We ran r²SCAN+rVV10 on the reaction O-H* + TiCl4 → O-TiCl3* + HCl (first ligand exchange) on rutile SnO2(110), hydroxylated with 4.7 terminal OH/nm² and 4.7 bridging OH/nm² (surface cell area 1.29 nm²) (remark: this method missed its lab check on barriers; sensitive to the slab's thickness; the saddle may be that of another motion) and found that its activation energy from an intermediate is 0.92 eV, its ETS relative to separated reactants is -0.38 eV and its backward barrier from an intermediate is 0.57 eV.
We ran rev-vdW-DF2//r²SCAN+rVV10 on the reaction PH3(g) + Cl* → PH2* + HCl(g) (exchange with a surface group; the molecule's H atom bonds to the surface group's Cl atom, and the rest of the molecule stays on the surface) at a surface Ga atom on otherwise clean GaAs(110) surface (adjacent As-H group, surface supercell of 1.35 nm²) (remark: not checked against measurements; a lower path may exist; the barrier may be largely the molecule's release from another site) and found that its forward reaction barrier from the adsorbed state is 1.47 eV, its ETS relative to separated reactants is 0.61 eV, its backward barrier from the adsorbed products is 0.01 eV and its energetic span of the reaction path, desorption included (largest rise from any state to a later one) is 1.81 eV.
We ran ωB97M-V//r²SCAN+rVV10 on the ligand transfer F* + BI3 → I* + BFI2, which hands I to a top Si atom (originally bonded to 3 O and 1 F) on α-cristobalite SiO2(101) with an F coverage of 4.9 nm⁻² (surface unit cell of 1.63 nm²) (remark: r2SCAN+rVV10 missed its lab check on barriers) and found that its intrinsic barrier from the adsorbed state is 1.44 eV, its transition state energy with respect to the separated reactants is 0.98 eV, its backward barrier from the adsorbed product state is 1.53 eV and its effective barrier including desorption, defined as the largest rise from any state to a later state is 1.44 eV.
When the reaction H* + H* → H2(g) (recombinative desorption) at two bonded surface atoms (In-H and Sb-H) on otherwise clean InSb(110) surface (surface cell area 1.80 nm²) is calculated with r²SCAN+rVV10 (remark: this method missed its lab check on barriers), the activation barrier is 1.12 eV and the backward barrier from the adsorbed products is 1.51 eV.
When the etch step (*C)3Si(OH) + H2O(g) → (*C)2Si(OH)2 + *CH (H2O breaking the Si-C back bond) on H-terminated 4H-SiC(0001) (one H per surface Si atom) (0.98 nm² supercell) is calculated with HSE06-D3(BJ)//r²SCAN+rVV10 with a ωB97M-V cluster correction (remark: r2SCAN+rVV10 missed its lab check on barriers; on the hexagonally stacked one of this polytype's two terraces), the ΔE‡ relative to the adsorbed reactants is 3.15 eV, the TS energy relative to isolated reactants is 2.80 eV and the reverse barrier height is 1.44 eV.
We ran ωB97M-V//r²SCAN+rVV10 on the reaction O-InMe(dmp)* + H2O → O-In(OH)(dmp)* + CH4 (co-reactant's ligand exchange; following O-H* + InMe2(dmp) → O-InMe(dmp)* + CH4; the grafted In is bonded to one O and one OH of the surface; dmp = 3-dimethylaminopropyl) on hydroxylated wurtzite ZnO(0001), with 5.6 bridging OH per nm² (1.08 nm² cell) (remark: r2SCAN+rVV10 missed its lab check on barriers; a higher saddle may lie on the way; other bonds change too; the polar slab has an unscreened field; the reference surface relaxed to a lower form) and found that its forward reaction barrier from the adsorbed state is 1.61 eV, its ETS relative to separated reactants is 0.61 eV, its backward barrier from the adsorbed products is 1.22 eV and its energetic span of the reaction path, desorption included (largest rise from any state to a later one) is 1.61 eV.
When the reaction O-AlEt2* + H2O → O-AlEt(OH)* + C2H6 (co-reactant's ligand exchange; following O-H* + AlEt3 → O-AlEt2* + C2H6; the grafted Al is bonded to one O and one OH of the surface) on amorphous Ta2O5 with 4.7 OH per nm² (1.27 nm² cell) is calculated with ωB97M-V//r²SCAN+rVV10 (remark: r2SCAN+rVV10 missed its lab check on barriers; a lower path may exist; one patch of a glass that a learned potential made), the forward reaction barrier from the adsorbed state is 1.15 eV, the ETS relative to separated reactants is 0.24 eV and the backward barrier from the adsorbed products is 2.07 eV.
We ran HSE06-D3(BJ)//r²SCAN+rVV10 with a ωB97M-V cluster correction on the etch step (*Si)(*SiH)Si(OH)2 + H2O(g) + NH3(g) → (*Si)Si(OH)3 + *SiH2 + NH3(g) (H2O breaking the Si-Si chain bond, with NH3 as the proton's relay; once the site has reacted with 1 H2O) on (110)-oriented silicon in which every top surface atom carries one H atom (1.25 nm² supercell) (remark: r2SCAN+rVV10 missed its lab check on barriers; a higher saddle may lie on the way; other bonds change too; the saddle covers only a later part of the step) and found that its activation barrier from an intermediate is 1.65 eV and its TS energy relative to isolated reactants is 0.55 eV.
When the reaction O-H* + AlMe2(OiPr) → O-AlMe(OiPr)* + CH4 (first ligand exchange) on germanium (100)-(2×1) surface passivated with one OH and one H per dimer, OH groups in a line on one side of the dimer row (surface cell area 1.28 nm²) is calculated with ωB97M-V//r²SCAN+rVV10 with a CCSD(T) cluster correction (remark: r2SCAN+rVV10 missed its lab check on barriers), the forward reaction barrier from the adsorbed state is 1.14 eV, the ETS relative to separated reactants is -0.82 eV and the backward barrier from the adsorbed products is 1.48 eV.
We ran ωB97M-V//r²SCAN+rVV10 on the ligand transfer F* + Si(CH3)3(NMe2) → NMe2* + SiF(CH3)3, which hands NMe2 to a top Sc atom (originally bonded to 5 F) on 5-coordinated surface site of ScF3 (100) (surface unit cell of 1.62 nm²) (remark: r2SCAN+rVV10 missed its lab check on barriers) and found that its intrinsic barrier from the adsorbed state is 1.94 eV, its transition state energy with respect to the separated reactants is 0.14 eV and its backward barrier from the adsorbed product state is 0.58 eV.
We ran r²SCAN+rVV10 on the reaction Si-O + H2 → Si-H + H-O of one molecule with one Si-O bond in amorphous La2Si2O7 (at one 1.61 Å bond picked as typical, with the attacked Si bonded to 4 O, and the leaving O to 1 Si and 2 La at angles of 95° and 139° to the bond) (remark: barely checked against measurements; a learned potential made the glass; other bonds change too; probably about 0.2 eV too low, to judge by coupled cluster on molecules; the search is unsure in glasses with a metal; includes the molecule's move from another atom, where it may react more easily; the attacked bond doesn't fully break) and found that its E_act with respect to the molecule's most favorable state next to the bond is 2.26 eV.
We ran r²SCAN+rVV10 on the reaction Si-Si + HBr → Si-Br + H-Si of one molecule with one Si-Si bond in hydrogenated amorphous silicon carbide (a-SiC:H, 42 at.% H, Si40C44H60 cell) (at the bond giving the lowest saddle point located) (remark: barely checked against measurements; the glass is a bond-switching model; probably about 0.2 eV too low, to judge by coupled cluster on molecules) and found that its E_act with respect to the molecule's most favorable state next to the bond is 0.84 eV.